| Crystal | Space group | Method | Current spin polarization along the optimal direction [%] | Maximal altermagnetic spin-splitting energy [eV] | avg. altermagnetic splitting ΔE_avg [eV] | Stabilization energy of the best altermagnetic state over the best non-altermagnetic state [meV per magnetic atom] |
|---|---|---|---|---|---|---|
| PbCrO3 | Pnma | r²SCAN+U | 0.0 | 0.00 | 0.000 | -63.5 |